{"compound": "Nb4VSi", "space_group": "P4/mcc", "method": "MACE-MPA-0 (machine-learned potential)", "formation energy from the elements [eV atom⁻¹]": -0.17}
{"compound": "Cs3MgCo2F9", "space_group": "P63/mmc", "method": "PBE+U", "formation energy from the elements [eV atom⁻¹]": -2.91}
{"compound": "W3TiSe5Te3", "space_group": "P3m1", "method": "LAK", "remark": "doubtful: it includes the strain energy of another functional's geometry", "formation energy from the elements [eV atom⁻¹]": -0.39}
{"compound": "HgCu7S6Te2", "space_group": "P3m1", "method": "DFT (PBEsol)", "formation energy from the elements [eV atom⁻¹]": -0.13}
{"compound": "TaNb4CN4", "space_group": "P3m1", "method": "MACE-MPA-0 (machine-learned potential)", "formation energy from the elements [eV atom⁻¹]": -0.88}
{"compound": "B3 titanium monocarbide", "expt.": "TiC (Fm-3m): formation enthalpy = -186 kJ/mol (298 K, calorimetry)", "method": "DFT (PBE)", "formation energy from the elements [eV atom⁻¹]": -0.23}
{"compound": "ordered Hf0.25Zr0.25Ti0.5Si2", "space_group": "Amm2", "method": "PET-MAD-S 1.6 (machine-learned potential)", "formation energy from the elements [eV atom⁻¹]": -0.57}
{"compound": "WHf4C5", "space_group": "R-3m", "method": "SevenNet-0 (machine-learned potential)", "formation energy from the elements [eV atom⁻¹]": -0.81}
{"compound": "Fe5Co4Pt", "space_group": "P4/mmm", "method": "DFT (PBEsol)", "formation energy from the elements [eV atom⁻¹]": -0.04}
{"compound": "La2YAlO6", "space_group": "P3m1", "method": "AM05", "formation energy from the elements [eV atom⁻¹]": -2.99}
{"compound": "Sn2PbSi", "space_group": "Pmm2", "method": "DFT (PBE)", "formation energy from the elements [eV atom⁻¹]": 0.21}
{"compound": "WC-type niobium mononitride", "expt.": "NbN (phase not stated): formation enthalpy = -236.4 kJ/mol (298.15 K)", "method": "DFT-LDA", "formation energy from the elements [eV atom⁻¹]": -1.59}
{"compound": "TiTeSe", "space_group": "P3m1", "method": "optB88-vdW", "formation energy from the elements [eV atom⁻¹]": -0.97}
{"compound": "Cd3Bi2S2Cl8", "space_group": "C2/m", "method": "PBE+D3", "remark": "doubtful: it includes the strain energy of another functional's geometry", "formation energy from the elements [eV atom⁻¹]": -0.99}
{"compound": "Mg5CdO6", "space_group": "Cm", "method": "SevenNet-0 (machine-learned potential)", "formation energy from the elements [eV atom⁻¹]": -2.37}
{"compound": "Zn4Te3O", "space_group": "Cm", "method": "WC", "remark": "doubtful: it includes the strain energy of another functional's geometry", "formation energy from the elements [eV atom⁻¹]": -0.48}